Calculated properties

We ran RPBE//r2SCAN+rVV10 on the reaction Hf(NEtMe)4 → Hf(NEtMe)3* + NEtMe* (Hf(NEtMe)4 = tetrakis(ethylmethylamido)hafnium) on Mo(110), with half a layer of O in threefold hollows (2×1) (1.12 nm² cell) (remark: not checked against measurements) and found that its reaction energy (from the separated reactants to the adsorbed products) is 1.72 eV.
When the reaction [C5H7O2]* + HfCl4 → Cl* + [C5H7O2]HfCl3* at a full inhibitor layer of acetylacetone (enol) (bound by Hacac + OH* → C5H7O2* + H2O; 3.3 per nm²) on a-HfO2 slab with 6.7 surface OH per nm² (at a gas pressure of 10 Pa, in a 1.19 nm² simulation cell) is calculated with transition-state theory on rev-vdW-DF2//r2SCAN+rVV10 (remark: not checked against measurements; from a constrained structure, not a true saddle; in the adsorbed product the ligand only bridges to the surface; one patch of a glass that a learned potential made; the product can fall back, so it assumes a further step that takes 1 s; the top may be a constrained point on the way into the layer; with estimated vibrations), the log10 of the net rate per site in s⁻¹, ignoring competing reactions (150 °C) is 2.5, the log10 of the net rate per site in s⁻¹, ignoring competing reactions (250 °C) is 1.1 and the log10 of the net rate per site in s⁻¹, ignoring competing reactions (350 °C) is -1.2.
When the reaction N-H* + RuCp2 → N-Ru(C5H5)* + CpH (RuCp2 = bis(cyclopentadienyl)ruthenium) on TiN(111) capped with a complete NH layer in place of the next N layer (simulation cell cross-section 0.93 nm²) is calculated with optB88-vdW//r2SCAN+rVV10 (remark: not checked against measurements; the gaseous product is hardly bound there), the reaction energy (from the separated reactants to the adsorbed products) is 1.53 eV.
We ran optB88-vdW//r2SCAN+rVV10 on the reaction O-H* + MoCl5 → O-MoCl4* + HCl at a full inhibitor layer of (dimethylamino)trimethylsilane (bound by SiMe3(NMe2) + H* → SiC3H9* + C2H7N; 2.7 per nm²), less one molecule per cell, on amorphous MoO3 with 4.1 × 10¹⁴ OH/cm² (model of Mo native oxide) (simulation cell cross-section 1.46 nm²) (remark: not checked against measurements; one patch of a glass that a learned potential made) and found that its reaction energy (from the separated reactants to the separated products) is -0.18 eV.
When the reaction HfCp(NMe2)3 → Hf(C5H5)(NMe2)2* + NMe2* (HfCp(NMe2)3 = (cyclopentadienyl)tris(dimethylamido)hafnium) on OH-terminated wurtzite ZnO(0001) with a bridging hydroxyl density of 5.6 nm⁻² (at a gas pressure of 10 Pa, in a 1.08 nm² simulation cell) is calculated with transition-state theory on r2SCAN+rVV10 (remark: this method missed its lab check on sticking probabilities; a lower, reacted state exists; includes a rearrangement of the surface; the adsorbed molecule has a nearly broken bond; the polar slab has an unscreened field; the saddle may be that of another motion; with estimated vibrations), the log10 of the prefactor of the reaction from the adsorbed state in s⁻¹ (250 °C) is 12.5 and the log10 of the rate constant of the reaction from the adsorbed state in s⁻¹ (250 °C) is 5.7.
When the reaction W-[C4H11Si]* + MoCl5 → W-MoCl4* + [C4H11Si]Cl at a full inhibitor layer of butylsilane (bound by SiH3(nBu) → SiC4H11* + ½ H2; 4.7 per nm²) on bare W(110) surface (at a gas pressure of 10 Pa, in a 1.48 nm² simulation cell) is calculated with transition-state theory on rev-vdW-DF2//r2SCAN+rVV10 (remark: not checked against measurements; from a constrained structure, not a true saddle; other bonds change too; the adsorbed precursor is ionized, so this holds only at about one per cell; the top is only an upper limit; the top may be a constrained point on the way into the layer; with estimated vibrations), the log10 of the net rate per site in s⁻¹, ignoring competing reactions (250 °C) is -2.5, the log10 of the net rate per site in s⁻¹, ignoring competing reactions (400 °C) is -2.3 and the log10 of the net rate per site in s⁻¹, ignoring competing reactions (550 °C) is -2.0.
We ran rev-vdW-DF2//r2SCAN+rVV10 on the reaction [C2F3O2]* + HfCp(NMe2)3 → NMe2* + [C2F3O2]Hf(C5H5)(NMe2)2 (HfCp(NMe2)3 = (cyclopentadienyl)tris(dimethylamido)hafnium) at a full inhibitor layer of CF3COOH (bound by CF3COOH + OH* → C2O2F3* + H2O; 3.4 per nm²), less one molecule per cell, on a-SiO2 slab with 4.1 surface OH per nm² (simulation cell cross-section 1.45 nm²) (remark: not checked against measurements; one patch of a glass that a learned potential made; the slab has a lower form) and found that its transition-state energy (relative to the separated reactants) is 0.96 eV, its activation barrier (from the adsorbed state) is 1.62 eV, its reaction energy (from the separated reactants to the adsorbed products) is -1.30 eV and its reaction energy (from the separated reactants to the separated products) is -0.85 eV.
When the reaction RuO4 → RuO3* + O* at a full inhibitor layer of benzenethiol (bound by PhSH → C6H5S* + ½ H2; 1.9 per nm²), less one molecule per cell, on bare Ru(0001) surface (at a gas pressure of 10 Pa, in a 1.57 nm² simulation cell) is calculated with transition-state theory on optB88-vdW//r2SCAN+rVV10 (remark: not checked against measurements; from a constrained structure, not a true saddle; its electronic state is in doubt; with estimated vibrations), the log10 of the net rate per site in s⁻¹, ignoring competing reactions (150 °C) is 4.3, the log10 of the net rate per site in s⁻¹, ignoring competing reactions (250 °C) is 4.3 and the log10 of the net rate per site in s⁻¹, ignoring competing reactions (350 °C) is 4.2.
We ran transition-state theory on r2SCAN+rVV10 on the reaction C4H7O2* → C4H7O* + O* at a full inhibitor layer of butanoic acid (bound by nPrCOOH → C4H7O2* + ½ H2; 6.1 per nm²) on bare Cu(111) (1.48 nm² cell) (remark: this method missed its lab check on layers' densities and losses; with estimated vibrations) and found that its log10 of the prefactor of the forward reaction in s⁻¹ (250 °C) is 13.2 and its log10 of the rate constant of the forward reaction in s⁻¹ (250 °C) is -7.7.
We ran HSE06-D3(BJ)//r2SCAN+rVV10 on the reaction O-H* + MoO2(acac)2 → O-MoO2(acac)* + Hacac (MoO2(acac)2 = bis(acetylacetonato)dioxomolybdenum) at a full inhibitor layer of acetylacetone (enol) (bound by Hacac + OH* → C5H7O2* + H2O; 3.6 per nm²) on a-Al2O3 slab with 7.2 surface OH per nm² (simulation cell cross-section 1.11 nm²) (remark: not checked against measurements; one patch of a glass that a learned potential made; the slab has a lower form) and found that its transition-state energy (relative to the separated reactants) is 1.84 eV, its reaction energy (from the separated reactants to the adsorbed products) is -0.14 eV and its reaction energy (from the separated reactants to the separated products) is 0.16 eV.
When the reaction O-H* + Ru(acac)3 → O-Ru(acac)2* + Hacac (Ru(acac)3 = tris(acetylacetonato)ruthenium) on hydroxylated monoclinic ZrO2(-111) facet bearing 4.5 bridging OH groups per square nanometer (simulation cell cross-section 1.33 nm²) is calculated with rev-vdW-DF2//r2SCAN+rVV10 (remark: r2SCAN+rVV10 missed its lab check on barriers; crowded by its periodic images), the transition-state energy (relative to the separated reactants) is -0.10 eV.
When H2 adsorbed on amorphous WO3 with 4.1 OH per nm² (a model of tungsten's native oxide), carrying the product of O-H* + Mo(NtBu)2(NMe2)2 → O-Mo(NtBu)2(NMe2)* + HNMe2 (1.46 nm² cell, gas at 10 Pa) is calculated with transition-state theory on r2SCAN+rVV10 (remark: not checked against measurements; one patch of a glass that a learned potential made; the precursor's own reaction is doubtful), the log10 of the equilibrium fractional coverage by the intact molecule, ignoring reactions (250 °C) is -7.8.